DFT results

With DFT (PBEsol), we obtain for MgGa5 (C2/m) a separation of the closest pair of atoms of 2.823 angstrom.
Calculations on Fe4NiPd2Pt2 (C2/m) with r2SCAN meta-GGA yield a separation of the closest pair of atoms of 2.575 angstrom.
Calculations on Mg2Au3Ag4 (C2/m) with r2SCAN meta-GGA yield a separation of the closest pair of atoms of 2.824 angstrom.
With r2SCAN meta-GGA, we obtain for Ag2Au6Mn (C2/m) a separation of the closest pair of atoms of 2.850 angstrom.
Calculations on CMo2N3Nb2 (P2/m) with r2SCAN meta-GGA yield a separation of the closest pair of atoms of 2.166 angstrom.
With DFT (PBEsol), we obtain for Au (C2/m) a separation of the closest pair of atoms of 2.866 angstrom.
With r2SCAN meta-GGA, we obtain for CuSnBiTe3 (P21/m) a separation of the closest pair of atoms of 2.493 angstrom.
With r2SCAN meta-GGA, we obtain for InSe3Y (P21/m) a separation of the closest pair of atoms of 2.532 angstrom.
Calculations on a (11-20)-oriented F6HgNaRb surface (P312) (8.8 Å film) with r2SCAN meta-GGA (remark: doubtful: the cells may differ in a second way, such as a distortion that only some of them made, so their differences needn't come from the stated change) yield a separation of the closest pair of atoms of 1.928 angstrom.
Calculations on Co7Ga3 (C2/m) with r2SCAN meta-GGA yield a separation of the closest pair of atoms of 2.420 angstrom.
Calculations on Au3BiInSb (P21/m) with DFT (PBEsol) yield a separation of the closest pair of atoms of 2.745 angstrom.
Calculations on a (100)-oriented AgAl4Cu2 surface (I4mm) (5.5 Å film) with DFT (PBEsol) yield a separation of the closest pair of atoms of 2.383 angstrom.
Calculations on AlAs3Ga2 (C2) with HSE06 hybrid DFT yield a separation of the closest pair of atoms of 2.458 angstrom.
With r2SCAN meta-GGA, we obtain for Ag4CuAl3 (P2/m) a separation of the closest pair of atoms of 2.690 angstrom.
With r2SCAN meta-GGA, we obtain for Ca5Ag (C2/m) a separation of the closest pair of atoms of 3.073 angstrom.
Calculations on C2PS3Y6 (C2/m) with r2SCAN meta-GGA yield a separation of the closest pair of atoms of 2.547 angstrom.
With r2SCAN meta-GGA, we obtain for In5S7 (C2/m) a separation of the closest pair of atoms of 2.487 angstrom.
Calculations on AgCu9 (C2/m) with r2SCAN meta-GGA yield a separation of the closest pair of atoms of 2.493 angstrom.
Calculations on Be2Zn3SSe4 (Cm) with HSE06 hybrid DFT yield a separation of the closest pair of atoms of 2.119 angstrom.
Calculations on AlGePSr2 (P21/m) with HSE06 hybrid DFT yield a separation of the closest pair of atoms of 2.278 angstrom.
Calculations on Ca3RhSn3 (C2/m) with r2SCAN meta-GGA yield a separation of the closest pair of atoms of 2.636 angstrom.
With HSE06 hybrid DFT, we obtain for Ba2Nb2O7 (C2/m) a separation of the closest pair of atoms of 1.818 angstrom.
With r2SCAN meta-GGA, we obtain for Mg2N2Zn (C2/m) a separation of the closest pair of atoms of 1.899 angstrom.
With r2SCAN meta-GGA, we obtain for La6P5S (C2/m) a separation of the closest pair of atoms of 2.992 angstrom.